According to HSE06-D3(BJ)//r2SCAN+rVV10 with a ωB97M-V cluster correction, the reaction O-InMe2* + MeNH2 → O-InMe(NHMe)* + CH4 (co-reactant's ligand exchange; following O-H* + InMe3 → O-InMe2* + CH4; the grafted In is bonded to one O and one OH of the surface) on α-cristobalite SiO2(101) surface with 4.9 single silanol groups/nm² (cell area 1.63 nm²) (remark: r2SCAN+rVV10 missed its lab check on barriers) has a forward barrier from the adsorbed state of 1.34 eV and a ΔE‡ relative to separated reactants of 0.30 eV.